compound & symmetry & functional & result \\
\hline
KInPu₂Cl₈ & P2/m & r²SCAN+U & largest spin moment within a sphere 4.70 μB \\
Cs₂SrNiF₆ & Fm3̄m & r²SCAN+U & largest spin moment within a sphere 1.76 μB \\
V2Cr13 & P-1 & r²SCAN & largest spin moment within a sphere 2.46 μB \\
AgZnF₆ & P3̄1c & r²SCAN & largest spin moment within a sphere 0.39 μB; best other order less best altermagnet -4.9 meV per magnetic atom \\
FeRhIr₂ & C2/m & r²SCAN & largest spin moment within a sphere 3.23 μB \\
W2Fe5SiB2 & P4/mbm & r²SCAN & largest spin moment within a sphere 0.95 μB; best other order less best altermagnet -4.4 meV per magnetic atom \\
Cu2CrTe4 & P-42m & r²SCAN+rVV10 & largest spin moment within a sphere 2.23 μB \\
MnFe₂(PO₄)₂·2H₂O & P1̄ & r²SCAN+U & largest spin moment within a sphere 4.25 μB \\
YCu₇O₁₂ & Im3̄ & r²SCAN & largest spin moment within a sphere 0.76 μB; best other order less best altermagnet -67 meV per magnetic atom \\
Cs2CaMnI6 & P-3m1 & r²SCAN+U+rVV10 & largest spin moment within a sphere 4.63 μB \\
Ca₂HfWO₆ & P2₁/c & r²SCAN+U & largest spin moment within a sphere 0.92 μB; best other order less best altermagnet -7.1 meV per magnetic atom \\
CoRuRh₂ & Pmmm & r²SCAN & largest spin moment within a sphere 2.05 μB \\
Ti₂Pd₂InAl & P6̄m2 & r²SCAN & largest spin moment within a sphere 0.55 μB \\
La₂MnInS₅ & Cmc2₁ & r²SCAN & largest spin moment within a sphere 3.99 μB; best other order less best altermagnet -15 meV per magnetic atom \\
Gd₂Hf₂O₅S₂ & I4/mmm & r²SCAN & largest spin moment within a sphere 6.93 μB \\
MoMn₂PtN & P4/mmm & r²SCAN & largest spin moment within a sphere 3.21 μB; mean spin splitting in the top 1 eV of filled states 0.274 eV; mean spin splitting in the bottom 1 eV of empty states 0.31 eV; best other order less best altermagnet 0.5 meV per magnetic atom \\
Cs4MnAs2S8 & P-1 & r²SCAN+rVV10 & largest spin moment within a sphere 4.38 μB \\
TiVIr₂ & Cmcm & r²SCAN & largest spin moment within a sphere 0.90 μB \\
Gd(SO₄)Cl & P2₁/c & r²SCAN & largest spin moment within a sphere 6.87 μB; mean spin splitting in the top 1 eV of filled states 0.004 eV; mean spin splitting in the bottom 1 eV of empty states 0.001 eV; best other order less best altermagnet 0.0 meV per magnetic atom \\
CuC4N2H4Cl2 & C2/m & r²SCAN+rVV10 & largest spin moment within a sphere 0.60 μB \\
Tl-2212 (Tl₂Ba₂CaCu₂O₈) & - & r²SCAN+U & largest spin moment within a sphere 0.55 μB \\
CuC₁₀N₄H₄S₄Cl₂ & P1̄ & r²SCAN+rVV10 & largest spin moment within a sphere 0.60 μB \\
Hf2Fe & Fd-3m & r²SCAN & largest spin moment within a sphere 2.15 μB; best other order less best altermagnet -60 meV per magnetic atom \\
CsCrP₂Se₃S₄ & C2 & r²SCAN+rVV10 & largest spin moment within a sphere 2.75 μB \\
InCrBr3 & P21/c & r²SCAN+U+rVV10 & largest spin moment within a sphere 3.55 μB; best other order less best altermagnet -2.0 meV per magnetic atom \\
Co₄PdGa₅ & P4/mmm & r²SCAN & largest spin moment within a sphere 0.91 μB \\
LiTaMo₂O₆ & R3 & r²SCAN+U & largest spin moment within a sphere 1.75 μB \\
TiV & P4/nmm & r²SCAN & largest spin moment within a sphere 1.58 μB \\
CaCoIn₄ & Cmcm & r²SCAN & largest spin moment within a sphere 1.44 μB \\
NiRuF₅ & C2/c & r²SCAN+U & largest spin moment within a sphere 1.71 μB; best other order less best altermagnet -7.1 meV per magnetic atom \\
Cs₂RbCrCl₆ & Fm3̄m & r²SCAN+U+rVV10 & largest spin moment within a sphere 2.73 μB \\
ZrTiSi & P4/nmm & r²SCAN & largest spin moment within a sphere 0.65 μB \\